{"formula": "TaNb₂Mo₃(010) surface", "sg": "Cmm2", "case": "11.4 Å thick", "xc": "HISS", "average DOS within approximately ±0.2 eV of the Fermi level [states/eV per atom]": 0.676}